r2SCAN+D3(BJ)-ATM run on Ca4Ag4Bi3Sb (calcium silver bismuth antimonide) (Pm) finished: enthalpy of formation = -0.69 eV per atom
r²SCAN run on K4CdCl6 (potassium cadmium chloride) (R-3c), neutral cadmium-on-potassium antisite defect (Cd_K) (8-fold site), 44-atom cell finished: average nearest-neighbor outward relaxation at the defect site = -0.017 angstrom, largest displacement magnitude among host-lattice atoms = 0.108 angstrom
GGA-PBEsol run on SnGe5 (tin germanide) (P63mc), neutral lithium interstitial (Li_i), 48-atom cell, Ge-rich finished: E_form = -0.24 eV
r²SCAN run on Sc6Te3SeS2 (C2/m), neutral scandium-on-tellurium antisite defect (Sc_Te) (site 2 of 2), 36-atom cell finished: density of states within about 0.4 eV of the Fermi energy = 0.589 states/eV per atom